Calculated properties

* wurtzite GaN, Sb atom occupying a N lattice site (Sb_N), charge +1, spin 1/2, about C1 symmetry, nucleus: Ga with 3 N at 1.92 to 1.94 Å and 1 Sb at 2.41 Å, 2.41 Å from the atom with the most spin: hybrid DFT (HSE06) (remark: the isotropic part lacks core polarization) isotropic ⁶⁹Ga hyperfine coupling a -39.5 MHz, axial ⁶⁹Ga hyperfine coupling b (A∥ = a + 2b) 5.84 MHz